DFT results

r2SCAN predicts that Sn₆SiO₈ [F-43m] has an energy of formation of -1.7 eV/atom.
BEEF-vdW predicts that Mg₃La₂Co₂ [C2/m] (remark: doubtful: it includes the strain energy of another functional's geometry) has an energy of formation of -0.1 eV/atom.